DFT results

Formula; Case; Functional; Ligand amine N–Zn Wiberg bond order; Lowest Zn–O(H2O) WBI; max. WBI(Zn–OH2)
[Zn(CH5N)(H2O)5]²⁺ in aqueous solution; "octahedral, singlet, ligand bound by 1 amine N; ligand, in any protonation state: methylamine"; ωB97M-V/SMD//B3LYP-D4 with no outer waters; 0.19; 0.10; 0.11